Compound & Symmetry & System & Theory & Lowest Γ-point phonon frequency excluding acoustic modes (imaginary reported as negative) [cm-1] \\
\hline
SrCaAgAs & F-43m & - & PET-OMAD-S (machine-learned potential) & 76.62 \\
Pd3Cu2Ge & Cmmm & uniaxial [010] strain of -3%, laterally clamped & r²SCAN & 94.61 \\
CuInSn & P4/nmm & - & PET-OMat-S (machine-learned potential) & 53.18 \\
Au2CdI4 & I-42m & - & LDA+SOC & 25.87 \\